{"compound": "Mo₃O₅", "space_group": "C2/c, No. 15", "method": "r2SCAN+U", "largest atomic moment [μB]": 1.61, "magnetisation [T]": 0.00}
{"compound": "RbOsO4", "space_group": "I41/a", "method": "r²SCAN", "largest atomic moment [μB]": 0.30, "magnetisation [T]": 0.00, "lead of parallel spins over the best other order [meV per magnetic atom]": -8}
{"compound": "CuNiCl₃", "space_group": "Cmcm, No. 63", "method": "GGA-PBE", "largest atomic moment [μB]": 1.37, "magnetisation [T]": 0.00, "lead of parallel spins over the best other order [meV per magnetic atom]": -30}
{"compound": "Fe₂CrBr₆", "space_group": "P2₁/c, No. 14", "method": "r2SCAN+U+rVV10", "largest atomic moment [μB]": 3.61, "magnetisation [T]": 0.00, "lead of parallel spins over the best other order [meV per magnetic atom]": -16}
{"compound": "NpPtSb", "space_group": "F-43m, No. 216", "method": "r2SCAN+rVV10", "largest atomic moment [μB]": 3.58, "magnetisation [T]": 0.00}
{"compound": "KPdCrF₆", "space_group": "F-43m, No. 216", "method": "r²SCAN", "largest atomic moment [μB]": 2.46, "magnetisation [T]": 0.43, "lead of parallel spins over the best other order [meV per magnetic atom]": 23}
{"compound": "La₈Fe₂As₉", "space_group": "C2/m, No. 12", "method": "r²SCAN", "largest atomic moment [μB]": 3.08, "magnetisation [T]": 0.00, "size of the spin polarisation at Fermi level [%]": 0.0, "lead of parallel spins over the best other order [meV per magnetic atom]": -35}
{"compound": "LiNiGaF6", "space_group": "P42nm", "method": "r²SCAN", "remark": "the magnetic order is undecided", "largest atomic moment [μB]": 1.73, "magnetisation [T]": 0.25, "lead of parallel spins over the best other order [meV per magnetic atom]": 0.0}
{"compound": "FeRhIr", "space_group": "Cmmm, No. 65", "method": "r²SCAN", "largest atomic moment [μB]": 3.20, "magnetisation [T]": 0.00, "size of the spin polarisation at Fermi level [%]": 0.0, "lead of parallel spins over the best other order [meV per magnetic atom]": -55.9}
{"compound": "Ba₂HfWO₆", "space_group": "Fm-3m, No. 225", "method": "r²SCAN", "largest atomic moment [μB]": 0.74, "magnetisation [T]": 0.00, "size of the spin polarisation at Fermi level [%]": 0.0, "lead of parallel spins over the best other order [meV per magnetic atom]": -80}
{"compound": "K₃Ti₂V₂F₁₃", "space_group": "I4/mmm, No. 139", "method": "r2SCAN+U", "largest atomic moment [μB]": 2.23, "magnetisation [T]": 0.00, "lead of parallel spins over the best other order [meV per magnetic atom]": -23}
{"compound": "CrCoB", "space_group": "Pnma, No. 62", "method": "r²SCAN", "largest atomic moment [μB]": 1.94, "magnetisation [T]": 0.00, "size of the spin polarisation at Fermi level [%]": 0.0, "lead of parallel spins over the best other order [meV per magnetic atom]": -141}
{"compound": "LuCo4B4", "space_group": "P42/nmc", "method": "r²SCAN", "largest atomic moment [μB]": 0.61, "magnetisation [T]": 0.00, "size of the spin polarisation at Fermi level [%]": 0.0, "lead of parallel spins over the best other order [meV per magnetic atom]": -5}
{"compound": "ScMgGa", "space_group": "Cmcm", "method": "r²SCAN", "largest atomic moment [μB]": 0.09, "magnetisation [T]": 0.04, "size of the spin polarisation at Fermi level [%]": 20, "lead of parallel spins over the best other order [meV per magnetic atom]": 2}
{"compound": "NaMn₂Si₂", "space_group": "I4/mmm, No. 139", "method": "r²SCAN", "largest atomic moment [μB]": 3.53, "magnetisation [T]": 0.00, "size of the spin polarisation at Fermi level [%]": 0.0, "lead of parallel spins over the best other order [meV per magnetic atom]": -130}
{"compound": "lanthanum monotelluride", "space_group": "Pm-3m, No. 221", "method": "r2SCAN+rVV10", "largest atomic moment [μB]": 0.39, "magnetisation [T]": 0.14, "size of the spin polarisation at Fermi level [%]": 1, "lead of parallel spins over the best other order [meV per magnetic atom]": 5}
{"compound": "Na₂SrV₃O₉", "space_group": "P2₁/c, No. 14", "method": "r2SCAN+U", "remark": "the magnetic order is undecided", "largest atomic moment [μB]": 0.68, "magnetisation [T]": 0.06}
{"compound": "ordered W₀.₅Mo₀.₅F₃", "space_group": "P4/mmm, No. 123", "method": "r2SCAN+U", "largest atomic moment [μB]": 1.74, "magnetisation [T]": 0.00, "lead of parallel spins over the best other order [meV per magnetic atom]": -101.9}
{"compound": "Cr₂Co₃Ge₂", "space_group": "R3m, No. 160", "method": "r²SCAN", "largest atomic moment [μB]": 2.79, "magnetisation [T]": 0.00, "size of the spin polarisation at Fermi level [%]": 0.0, "lead of parallel spins over the best other order [meV per magnetic atom]": -25}
{"compound": "FePd₂Be₃", "space_group": "P4/mmm, No. 123", "method": "r²SCAN", "largest atomic moment [μB]": 2.49, "magnetisation [T]": 0.41, "size of the spin polarisation at Fermi level [%]": 1, "lead of parallel spins over the best other order [meV per magnetic atom]": 23.6}
{"compound": "KCrTi₂O₆", "space_group": "C2/m, No. 12", "method": "r2SCAN+U", "largest atomic moment [μB]": 2.38, "magnetisation [T]": 0.00, "lead of parallel spins over the best other order [meV per magnetic atom]": -3.2}
{"compound": "KFe5CrS7", "space_group": "Cm", "method": "r²SCAN", "largest atomic moment [μB]": 3.15, "magnetisation [T]": 0.00, "lead of parallel spins over the best other order [meV per magnetic atom]": -169}
{"compound": "NaBiFe₂O₅", "space_group": "P4/mmm, No. 123", "method": "r2SCAN+rVV10", "largest atomic moment [μB]": 3.52, "magnetisation [T]": 0.00, "lead of parallel spins over the best other order [meV per magnetic atom]": -436.4}
{"compound": "BaLaCuFeO₅", "space_group": "P4mm, No. 99", "method": "r2SCAN+U", "largest atomic moment [μB]": 3.68, "magnetisation [T]": 0.00, "lead of parallel spins over the best other order [meV per magnetic atom]": -118}